Simulation summary

crystal & symmetry & case & functional & result \\
\hline
CsCl-type RuSi & - & substitutional silver impurity at the silicon site, on 1 of 16 sublattice sites & r2SCAN & unit cell dimension a 2.926 angstrom; ⟨d⟩ from the doped site to its 8 NNs 2.644 angstrom; per-atom volume change ΔV/V$_{0}$ 1.318 % \\
Ag1 Ca2 P3 Zn2 & P6$_{3}$/mmc & substitutional germanium impurity at the phosphorus site (4-fold site), on 1 of 18 sublattice sites & r2SCAN & unit cell dimension a 4.154 angstrom; unit cell dimension c 21.40 angstrom; ⟨d⟩ from the doped site to its 4 NNs 2.508 angstrom; per-atom volume change ΔV/V$_{0}$ 0.262 % \\
FePd6In & P4/mmm & Tl substituting for In, 1 in 4 & PBEsol & unit cell dimension a 3.912 angstrom; unit cell dimension c 7.773 angstrom; ⟨d⟩ from the doped site to its 12 NNs 2.824 angstrom; per-atom volume change ΔV/V$_{0}$ 0.431 % \\
Ba2IrGaN & P4/mmm & Ru substituting for Ir, 1 in 6 & r2SCAN & unit cell dimension a 5.859 angstrom; unit cell dimension c 3.754 angstrom; ⟨d⟩ from the doped site to its 2 NNs 1.875 angstrom; per-atom volume change ΔV/V$_{0}$ -0.188 % \\
As4 Mg1 Sn2 Zn1 & I$\bar{4}$ & - & r2SCAN & unit cell dimension a 5.965 angstrom; unit cell dimension c 11.90 angstrom \\
PdSn5 & Fmmm & Co substituting for Pd, 1 in 4 & r2SCAN & unit cell dimension a 9.268 angstrom; unit-cell edge length b 9.237 angstrom; unit cell dimension c 14.12 angstrom; ⟨d⟩ from the doped site to its 8 NNs 2.693 angstrom; per-atom volume change ΔV/V$_{0}$ -0.854 % \\
Ta4CuGa & I422 & - & r2SCAN & unit cell dimension a 6.252 angstrom; unit cell dimension c 5.015 angstrom \\
inverse Heusler Fe$_{2}$CoGe & - & substitutional copper impurity at the iron site (next to 4 Fe and 4 Ge), 12.5% Cu doping & r2SCAN & unit cell dimension a 5.713 angstrom; ⟨d⟩ from the doped site to its 8 NNs 2.501 angstrom; per-atom volume change ΔV/V$_{0}$ 1.065 % \\
Al1 N8 Sc5 Y2 & C2/m & substitutional oxygen impurity at the nitrogen site (next to 4 Sc and 2 Y), on 1 of 16 sublattice sites & r2SCAN & unit cell dimension a 10.10 angstrom; unit-cell edge length b 4.606 angstrom; unit cell dimension c 9.174 angstrom; ⟨d⟩ from the doped site to its 6 NNs 2.337 angstrom; per-atom volume change ΔV/V$_{0}$ -0.394 % \\
ordered Hf$_{0.8}$Zr$_{0.2}$S$_{2}$ & P$\bar{3}$m1 & substitutional tin impurity at the hafnium site (site 2 of 2), on 1 of 12 sublattice sites & r²SCAN+D3(BJ) & unit cell dimension a 3.641 angstrom; unit cell dimension c 29.39 angstrom; ⟨d⟩ from the doped site to its 6 NNs 2.565 angstrom; per-atom volume change ΔV/V$_{0}$ 0.313 % \\
Al2 Co1 Ir1 & - & slab model of the (110) surface, approximately 10 Å thick & PBEsol & unit cell dimension a 4.136 angstrom; unit-cell edge length b 11.56 angstrom; mean nearest-neighbor separation 2.463 angstrom; thickness d from the bottommost to the topmost atom 8.668 angstrom \\
Bi2 Cl1 I1 Se2 & P3m1 & substitutional magnesium impurity at the bismuth site (6-fold site), on 1 of 8 sublattice sites & r²SCAN+D3(BJ) & unit cell dimension a 4.119 angstrom; unit cell dimension c 12.72 angstrom; ⟨d⟩ from the doped site to its 6 NNs 2.675 angstrom; per-atom volume change ΔV/V$_{0}$ -3.333 % \\
TiNb2Ge6 & C222 & Sb substituting for Ge (next to 5 Ge, 2 Nb and 3 Ti), 1 in 24 & r2SCAN & unit cell dimension a 4.973 angstrom; unit-cell edge length b 8.643 angstrom; unit cell dimension c 6.798 angstrom; ⟨d⟩ from the doped site to its 10 NNs 2.856 angstrom; per-atom volume change ΔV/V$_{0}$ 1.300 % \\
Hf1 Nb1 O8 Ti2 & Pmm2 & substitutional fluorine impurity at the oxygen site (site 8 of 8), on 1 of 16 sublattice sites & r2SCAN & unit cell dimension a 3.901 angstrom; unit-cell edge length b 3.927 angstrom; unit cell dimension c 9.722 angstrom; ⟨d⟩ from the doped site to its 3 NNs 2.161 angstrom; per-atom volume change ΔV/V$_{0}$ -0.424 % \\
ordered Ga$_{0.75}$Al$_{0.25}$As & P$\bar{4}$m2 & substitutional germanium impurity at the arsenic site (next to 2 Al and 2 Ga), on 1 of 16 sublattice sites & r2SCAN & unit cell dimension a 4.002 angstrom; unit cell dimension c 11.41 angstrom; ⟨d⟩ from the doped site to its 4 NNs 2.445 angstrom; per-atom volume change ΔV/V$_{0}$ 0.195 % \\
Ga2 Ir1 Ti5 & I4/mmm & substitutional aluminum impurity at the gallium site, 12.5% Al doping & r2SCAN & unit cell dimension a 4.540 angstrom; unit cell dimension c 12.04 angstrom; ⟨d⟩ from the doped site to its 14 NNs 2.922 angstrom; per-atom volume change ΔV/V$_{0}$ 0.243 % \\